{"formula": "tetragonal lanthanum cobalt silicide LaCoSi (100)", "sg": "P4/nmm", "case": "4.1 Å thin film", "xc": "DFT (PBE)", "surface energy γ [J m⁻²]": 1.20}
{"formula": "tetragonal tin germanide SnGe", "sg": "I-4m2", "case": "point defect As_Ge, 25% As doping, +1.5% biaxial strain in the (001) plane", "xc": "DFT (PBEsol)", "unit-cell parameter a [Å]": 4.385, "lattice parameter c [Å]": 6.129, "average distance from the dopant site to its 4 nearest neighbors [Å]": 2.714, "ΔV_atom/V_atom [%]": 1.630}
{"formula": "monoclinic intermetallic NiBi2 (001)", "sg": "C2/m", "case": "5.5 Å thin film", "xc": "DFT (PBEsol)", "E_vac − EF [eV]": 4.08}
{"formula": "cubic lead germanide PbGe (110)", "sg": "F-43m", "case": "6.8 Å thin film", "xc": "PET-OMAD-S (machine-learned potential)", "surface energy γ [J m⁻²]": 0.55}